DFT results

Formula & System & Theory & Remark & Log10 of the rate constant of the reaction from the adsorbed state in s⁻¹ (250 °C) \\
\hline
amorphous SiO$_{2}$ with 4.1×10¹⁴ OH/cm² & reaction O-[C8H11O2Si]* + Hf(NMe2)4 → O-Hf(NMe2)3* + [C8H11O2Si]NMe2 (Hf(NMe2)4 = tetrakis(dimethylamido)hafnium) at a full inhibitor layer of trimethoxy(phenyl)silane (bound by SiPh(OMe)3 + H* → SiC8H11O2* + CH4O; 2.1 per nm²), 1.45 nm² periodic slab, gas held at 10 Pa & transition-state theory on ωB97M-V//r2SCAN+rVV10 & not checked against measurements; one patch of a glass that a learned potential made; the slab has a lower form; with estimated vibrations & -1.0 \\